{"formula": "BNH₂F₂", "sg": "Cmc2₁", "xc": "r2SCAN+rVV10", "atomic volume [Å3/atom]": 8}
{"formula": "Ba₂GdAmO₆", "sg": "Fm-3m", "xc": "r²SCAN", "atomic volume [Å3/atom]": 17}
{"formula": "La₂YScSe₆", "sg": "P2₁/c", "xc": "r2SCAN+rVV10", "atomic volume [Å3/atom]": 27}
{"formula": "CuAg₃In", "sg": "P-1", "xc": "r²SCAN", "atomic volume [Å3/atom]": 17}
{"formula": "RaAm(CO₃)₂F", "sg": "R-3m", "xc": "r²SCAN", "atomic volume [Å3/atom]": 13}
{"formula": "Sr₃Co₂O₆", "sg": "C2/m", "xc": "r2SCAN+U", "atomic volume [Å3/atom]": 14}
{"formula": "HfCd", "sg": "P4/nmm", "xc": "r²SCAN", "atomic volume [Å3/atom]": 21}
{"formula": "C₁₃H₁₅N₂O₅PS", "sg": "P-1", "xc": "r2SCAN+rVV10", "atomic volume [Å3/atom]": 10}
{"formula": "Cu5Au6In", "sg": "P2/m", "xc": "r²SCAN", "atomic volume [Å3/atom]": 15}
{"formula": "LaZnAl", "sg": "Ima2", "xc": "r²SCAN", "atomic volume [Å3/atom]": 23}
{"formula": "LaY₅Au₄", "sg": "P4/mmm", "xc": "r²SCAN", "atomic volume [Å3/atom]": 26}
{"formula": "TlSc(CO₃)₂", "sg": "C2/c", "xc": "r²SCAN", "atomic volume [Å3/atom]": 13}
{"formula": "Sc₆Ni₂Ge", "sg": "Immm", "xc": "r²SCAN", "atomic volume [Å3/atom]": 20}
{"formula": "Ba₆ZnMn₂Cl₆F₁₂", "sg": "P-3", "xc": "r2SCAN+U", "atomic volume [Å3/atom]": 19}
{"formula": "YbPdAs", "sg": "P-62m", "xc": "r²SCAN", "atomic volume [Å3/atom]": 19}
{"formula": "In4SnS7", "sg": "Pmn21", "xc": "r2SCAN+rVV10", "atomic volume [Å3/atom]": 27}